First-principles data

Within optB86b-vdW, intermetallic Hf2AgPdCu2 [No. 139] is found to have a DOS near EF (about ±0.4 eV) of 0.403 states/eV per atom.

Within HSE06 hybrid DFT, the point defect Eu_{i}^{0} in monazite EuPO4 (24-atom cell) (remark: doubtful: the run may have ended in a false, metastable or unconverged electronic or spin state) is found to have a DOS near EF (about ±0.4 eV) of 0.208 states/eV per atom and a maximum local spin moment of 6.571 Bohr magnetons.